Computed values

CoCu (R-3m), neutral Co vacancy, 32-atom cell | DFT (PBEsol) | mean radial displacement of the defect's first coordination shell (positive outward): -0.026 Å | largest atomic shift in the host crystal: 0.039 Å
BiCl (C2/m), neutral Bi vacancy (3-fold site), 24-atom cell | r2SCAN+D3(BJ) | mean radial displacement of the defect's first coordination shell (positive outward): -0.285 Å | largest atomic shift in the host crystal: 1.594 Å
monoclinic ordered Hf0.5Ti0.5O2 (P2_1/m, #11), neutral Hf monovacancy (V_Hf), 24-atom cell | DFT (PBE) | mean radial displacement of the defect's first coordination shell (positive outward): 0.264 Å | largest atomic shift in the host crystal: 0.514 Å
Zr2Co21B6 (Fm-3m), neutral Co vacancy (12-fold site), 29-atom cell | DFT (PBE) | mean radial displacement of the defect's first coordination shell (positive outward): -0.003 Å | largest atomic shift in the host crystal: 0.004 Å